First-principles data

WV2C2Si (P63/mmc) by PET-OMat-S (machine-learned potential) → ΔHf -0.34 eV per atom
ordered Ga₀.₂₅Al₀.₇₅P₀.₂₅As₀.₇₅ (Pm, No. 6) by r2SCAN → ΔHf -0.61 eV per atom
TaIr (I4₁/amd, No. 141) by r²SCAN+rVV10 → ΔHf -0.57 eV per atom
NbIrP (P6̄2m, No. 189) by r2SCAN → ΔHf -0.83 eV per atom
ScZrCuZn (P4mm, No. 99) by r²SCAN+D3(BJ) → ΔHf -0.27 eV per atom
ordered Sc₀.₅In₀.₂₅Ga₀.₂₅N (Amm2, No. 38) by r2SCAN → ΔHf -1.05 eV per atom
CaGaH₅ (F4̄3m, No. 216) by r2SCAN → ΔHf -0.14 eV per atom
ordered Ba₀.₅Sr₀.₂₅Ca₀.₂₅CO₃ (Pm, No. 6) by PBEsol+D3(BJ) (remark: doubtful: it includes the strain energy of another functional's geometry) → ΔHf -2.51 eV per atom
indium tantalate (InTaO₄) (I4₁/a, No. 88) by r2SCAN → ΔHf -2.53 eV per atom
Sn5S3Se2 (C2/m) by PET-OMAD-S (machine-learned potential) → ΔHf -0.45 eV per atom
TaNb₂Mo₃Al₂ (C2, No. 5) by N12 → ΔHf -0.28 eV per atom
ordered Ca₃Mg₀.₅Cd₁.₅Ga (I4mm, No. 107) by HSE06 → ΔHf -0.31 eV per atom
KGaSi (P6₃/mmc, No. 194) by HSE06 → ΔHf -0.12 eV per atom
ordered InP₀.₂₅As₀.₇₅ (P4̄m2, No. 115) by r²SCAN+D4 (remark: doubtful: it includes the strain energy of another functional's geometry) → ΔHf -0.37 eV per atom
Ba₂CaB₂Se₅S (P1, No. 1) by SevenNet-l3i5+D3(BJ) (machine-learned potential) → ΔHf -1.25 eV per atom
ordered Hg₀.₅Zn₀.₅Se (Pmn2₁, No. 31) by LDA (remark: doubtful: it includes the strain energy of another functional's geometry) → ΔHf -0.42 eV per atom
CaSn₂S₃ (I4/mmm, No. 139) by HSE06 → ΔHf -0.98 eV per atom
KIrS2 (R3m) by PBEsol → ΔHf -0.77 eV per atom
PtPd₂In (P4/mmm, No. 123) by RPA@r²SCAN → ΔHf -0.47 eV per atom
NaLiLaScTe₄ (P2/m, No. 10) by PET-OMat-S (machine-learned potential) → ΔHf -1.28 eV per atom
CaAu₅ (F4̄3m, No. 216) by PET-OMAD-S (machine-learned potential) → ΔHf -0.40 eV per atom
Y3InAg2 (P-3m1) by r2SCAN (remark: doubtful: it includes the strain energy of another functional's geometry) → ΔHf -0.45 eV per atom
GeSi₅ (I4̄m2, No. 119) by PET-OMAD-S (machine-learned potential) → ΔHf 0.00 eV per atom
Ca₄NAsTe (Cmcm, No. 63) by PBEsol → ΔHf -1.30 eV per atom
ScAgAlSn (Pmmm, No. 47) by WC (remark: doubtful: it includes the strain energy of another functional's geometry) → ΔHf -0.42 eV per atom
TaRu₃B (Pm3̄m, No. 221) by PBEsol → ΔHf -0.31 eV per atom
ordered ZnGe₀.₅Si₀.₅As₂ (I4̄2m, No. 121) by LDA → ΔHf -0.12 eV per atom
CsRbTe (F4̄3m, No. 216) by LDA → ΔHf -1.15 eV per atom
Ti₃W₃Si₄ (Amm2, No. 38) by SCAN (remark: doubtful: it includes the strain energy of another functional's geometry) → ΔHf -0.48 eV per atom
HfWS₂Te₂ (P3m1, No. 156) by rVV10 → ΔHf -0.64 eV per atom
TiMoGe (P4/nmm, No. 129) by PET-OMAD-S (machine-learned potential) → ΔHf -0.27 eV per atom
Zn3Hg3SeTe5 (Pmm2) by PET-OMat-S+D3(BJ) (machine-learned potential) → ΔHf -0.25 eV per atom